When gaseous WH2Cl2 (name: dichlorodihydridotungsten) is calculated with CCSD(T)//ωB97X-D3(BJ) (remark: not checked against measurements), the vertical ionization energy is 8.41 eV, the adiabatic ionization energy is 8.14 eV, the vertical electron affinity is 1.42 eV, the adiabatic electron affinity is 1.83 eV and the anion vertical detachment energy is 2.21 eV.
We ran CCSD(T)//ωB97X-D3(BJ) on gaseous PHBr2 (name: dibromophosphine) and found that its vertical ionization energy is 9.87 eV.
We ran ωB97M-V//ωB97X-D3(BJ) on gaseous InMe(OH2) (name: aqua(methyl)indium) (remark: not checked against measurements) and found that its vertical ionization energy is 7.12 eV, its adiabatic ionization energy is 6.80 eV, its adiabatic electron affinity (the anion is in loosely held pieces) is 0.20 eV and its anion vertical detachment energy (the anion is in loosely held pieces) is 0.43 eV.
We ran PBE0-D3(BJ)//ωB97X-D3(BJ) on gaseous ZrCl3(NEtMe) (name: trichloro(ethylmethylamido)zirconium) (remark: not checked against measurements) and found that its vertical ionization energy is 8.95 eV, its adiabatic ionization energy is 8.31 eV, its vertical electron affinity is 0.42 eV, its adiabatic electron affinity is 1.03 eV and its anion vertical detachment energy is 1.57 eV.